Calculated properties

When the (0001) surface plane of PtTe (R-3m, no. 166) is calculated with RPBE, the RPBE adsorption energy of OH is 1.03 eV, the RPBE adsorption energy of OOH is 4.31 eV and the difference in adsorption energies ΔΔE_ads(OH − OOH) at the RPBE level is -3.281 eV.
When Ba2Gd2O5 (P4mm) is calculated with r2SCAN, the site magnetic moment (max.) is 6.80 Bohr magnetons, the saturation magnetisation μ_0M_s is 0.00 T and the energy of the lowest non-ferromagnetic order relative to the ferromagnetic state is -2 meV per magnetic atom.
We ran r2SCAN on MoMn3Se6 (R-3, no. 148) and found that its bulk elastic modulus is 53 GPa.
We ran r2SCAN on Ga5Co6Fe (Cmmm, no. 65) and found that its shear modulus is 95 GPa and its Young's modulus (Y) is 243 GPa.
We ran r2SCAN on Ir16GaCa7O48 (Cm, no. 8) and found that its atomic volume is 12.6 A^3/atom.
We ran rev-vdW-DF2 on Ta3TeI3Br4 (P3m1, no. 156) and found that its formation energy per atom is -0.66 eV per atom.
We ran r2SCAN on the (10-10) surface plane of langasite-type ZrGa5La3O14 and found that its surface formation energy is 1.56 J/m2.
We ran r2SCAN+rVV10 on the (001) surface plane of LiSH (Pcca, no. 54) and found that its surface formation energy is 0.38 J/m2.
When the (100) surface plane of AgAsF6 (Fm-3m, no. 225) is calculated with band alignment in G0W0 (on r2SCAN's bands) (remark: the crystal distorts in a learned potential), the G0W0 ionization potential of the most stable surface is 9.62 eV and the G0W0 electron affinity of the most stable surface is 3.79 eV.
We ran r2SCAN on the (111) surface plane of NiMoP (Pnma, no. 62) (spin-restricted) and found that its surface formation energy is 1.76 J/m2.
When CaCN2 (R-3m, no. 166) is calculated with a search for surface states (r2SCAN), the theoretical extent of unoccupied surface states into the band gap is 0.09 eV, the theoretical intrusion of filled surface bands into the bulk gap is 0.06 eV and the theoretical part of the energy gap Eg taken up by surface states is 0.15 eV.
When ZnMo2O7 (P21) is calculated with r2SCAN, the atomic volume is 18.1 A^3/atom.
When vanadium-site W in V2Mg3O8 (Cmce, no. 64) is calculated with the study of a defect (r2SCAN, along one configuration coordinate), the full width at half-maximum (FWHM) of the defect-related PL band at 300 K is 0.70 eV and the defect electron-phonon coupling strength (Huang-Rhys S) is 10.9.
When the (10-12) surface plane of GaY4N3 (P63/mmc, no. 194) is calculated with r2SCAN+rVV10, the electron work function is 2.91 eV.
We ran r2SCAN on the (11-2) surface plane of UCd2O5 (C2/c, no. 15) (remark: perhaps lowered by a distortion) and found that its surface formation energy is 0.69 J/m2.
We ran r2SCAN on Ca26MgO54 (I4/mmm, no. 139) and found that its mass per unit volume is 3.32 g/cc, its decomposition energy (negative if stable) is 102 meV atom⁻¹ and its crystal binding energy relative to isolated atoms is 4.64 eV per atom.